DFT results

Crystal & Symmetry & Functional & Theoretical energy band gap [eV] \\
\hline
CaSn2S3 (calcium tin sulfide) & P-3m1, no. 164 & HSE06 & 0.98 \\
BaSr3Y2O6 & C2 & vdW-DF3-opt1 & 0.00 \\
intermetallic Co2NiCu2Al5 & Cm, no. 8 & vdW-DF2 & 0.00 \\
Hg4SSe2Te & C2, no. 5 & revPBE0 & 0.27 \\